- InGa2AlP2N2 (Pmm2): r2SCAN meta-GGA mean bond length at the P site for 4-fold coordination 2.346 Å
- cubic K2SiH6 (Fm-3m): DFT (PBEsol) Voigt–Reuss–Hill shear modulus 12.57 GPa, E_Hill 31.39 GPa, second-order elastic constant C11 36.38 GPa, second-order elastic constant C12 13.01 GPa, second-order elastic constant C44 13.20 GPa
- CrWSi4 (F222): DFT (PBEsol) V/N 12.6 A^3/atom
- Sn4GeTe5 (I4): HISS computed minimum vertical band gap 0.875 eV